RPBE ΔSCF on r2SCAN+rVV10 geometries gives a surface Pt atom (bonded to H and 9 Pt; 0.1 Å above the adsorbate-free surface's top heavy atom; one of 3 alike) beside the adsorbed product of the step H2O → OH* + H* (H2O dissociates at a bond to H) on clean (111) surface of platinum (adsorbed at an areal density of 0.94/nm²) (remark: the program warned about the relaxation's electronic state; the product may have lower forms) a Pt 4f7/2 core-level binding energy (CLBE, Fermi-level reference, aligned to one measured peak) of 70.84 eV and a ΔE_B(Pt 4f7/2) relative to the substrate line of -0.22 eV.